First-principles data

TiNi₄Rh (space group #216)
functional: r2SCAN
Fermi-level density of states: 0.89 per eV per atom

Ba3Mg2Zn4 (space group C2/m)
functional: r2SCAN
Fermi-level density of states: 0.61 per eV per atom

CrMnRuGe (space group #216)
functional: r2SCAN
Fermi-level density of states: 0.47 per eV per atom

EuHfRh₂ (space group #123)
functional: r2SCAN
Fermi-level density of states: 0.56 per eV per atom

YbNiGa₄ (space group #63)
functional: r2SCAN
Fermi-level density of states: 0.37 per eV per atom

Hf₂NiN (space group #63)
functional: r2SCAN
Fermi-level density of states: 0.52 per eV per atom

DyAuGe (space group P63mc)
functional: r2SCAN
Fermi-level density of states: 0.12 per eV per atom

Li9Al4Sn5 (space group P-3m1)
functional: r2SCAN
Fermi-level density of states: 0.20 per eV per atom

Mg5PdIn4 (space group P4/mmm)
functional: r2SCAN
Fermi-level density of states: 0.38 per eV per atom

LaMg2InGa (space group I4mm)
functional: r2SCAN
Fermi-level density of states: 0.31 per eV per atom

ZrVSe₄ (space group #12)
functional: r2SCAN+rVV10
Fermi-level density of states: 0.26 per eV per atom

Y₄Ir₃Au (space group #123)
functional: r2SCAN
Fermi-level density of states: 0.50 per eV per atom

SrCuP₂ (space group #42)
functional: r2SCAN
Fermi-level density of states: 0.50 per eV per atom

Rb₂U₃Po₆ (space group #12)
functional: r2SCAN+rVV10
Fermi-level density of states: 0.43 per eV per atom

Ba₂PtAu₃In₄ (space group #115)
functional: r2SCAN
Fermi-level density of states: 0.51 per eV per atom

Pd2Cu3Au3 (space group Immm)
functional: r2SCAN
Fermi-level density of states: 0.39 per eV per atom